DFT results

Within PET-OMat-S (machine-learned potential), tetragonal Ga₂AlP₃ [I4̄m2] ((001) biaxial strain, ε = +1.5%) is found to have an energy relative to the unstrained cell of 3.655 meV/atom and a mean in-plane stress, positive in tension of 1.836 GPa.
tetragonal SrHfPd₂ [P4/mmm] was studied in r2SCAN+rVV10, where its formation energy equals -0.63 eV/atom.
Within r²SCAN, tetragonal Cd₅OS₄ [I4̄m2] is found to have a lowest optical phonon at the zone centre (negative if imaginary) of 38.04 cm⁻¹.
Within r2SCAN+rVV10, monoclinic Ca₂PbWO₆ [C2/m] is found to have a volume of 14.1 Å³/atom.